Computed values

Crystal & Symmetry & System & Theory & Remark & A$_{iso}$(⁶⁹Ga) [MHz] & Anisotropic part (A∥ − a$_{iso}$)/2 of the ⁶⁹Ga hyperfine interaction [MHz] \\
\hline
wurtzite GaN & P6$_3$mc, hexagonal & Sc–Mn complex ($\mathrm{Sc_{Ga}}$–$\mathrm{Mn_{Ga}}$), charge -1, spin 5/2, about Cs symmetry, nucleus: Ga with 4 N at 1.90 to 1.96 Å, 3.18 Å from the atom with the most spin, mean of 2 alike & DFT-HSE06 & the isotropic part lacks core polarization & 8.17 & 0.55 \\
beta-Ga$_2$O$_3$ & - & Tc incorporated on the Ga sublattice, charge +3, spin 1/2, on the Ga site with 4 O at a mean 1.84 Å, about Cs symmetry, nucleus: Ga with 6 O at 1.87 to 2.18 Å, 3.35 Å from the atom with the most spin & r2SCAN on HSE06 geometries & the isotropic part lacks core polarization; in a test radical the isotropic part was over 25% off the all-electron value & 13.2 & 1.40 \\